Computed values

When Ti5Re3Ru [I4mm, no. 107] is calculated with r2SCAN meta-GGA (remark: the magnetic order is undecided), the net spin moment is 0.14 μB/atom.
When BaSnO2 [C2/c] is calculated with r2SCAN meta-GGA, the net spin moment is 0.00 μB/atom.
When SnGe6 [R-3, no. 148] is calculated with r²SCAN+rVV10, the net spin moment is 0.00 μB/atom.
When Th3W4N12 [R3, no. 146] is calculated with r2SCAN meta-GGA, the net spin moment is 0.00 μB/atom.
When YAl3S6 [R3, no. 146] is calculated with r²SCANh, the net spin moment is 0.00 μB/atom.
When CuV2O5 [Pmmn, no. 59] is calculated with r2SCAN meta-GGA, the net spin moment is 0.00 μB/atom.
When YPt4Al [I4/mmm, no. 139] is calculated with r2SCAN meta-GGA, the net spin moment is 0.00 μB/atom.
We ran r2SCAN meta-GGA on Dy3NiPd [C2/m, no. 12] (remark: 4f moments left out) and found that its net spin moment is 0.08 μB/atom.
We ran r2SCAN meta-GGA on EuAl [Pmmn] and found that its net spin moment is 3.66 μB/atom.
We ran r2SCAN meta-GGA on LuIrIn [P-62m, no. 189] and found that its net spin moment is 0.00 μB/atom.
We ran r²SCAN+rVV10 on InSeCl [P21/c, no. 14] and found that its net spin moment is 0.00 μB/atom.
We ran r2SCAN meta-GGA on NaCa5Nb6O19 [C2, no. 5] and found that its net spin moment is 0.00 μB/atom.
When Sr2Fe4GeAs3 [Pmn21, no. 31] is calculated with r2SCAN meta-GGA, the net spin moment is 0.08 μB/atom.
When WF4 [P-1, no. 2] is calculated with r2SCAN meta-GGA, the net spin moment is 0.00 μB/atom.
When NaLa2OsO6 [P21/c] is calculated with r2SCAN meta-GGA, the net spin moment is 0.00 μB/atom.
When K2TaMo5Te6 [Pm, no. 6] is calculated with r2SCAN meta-GGA, the net spin moment is 0.00 μB/atom.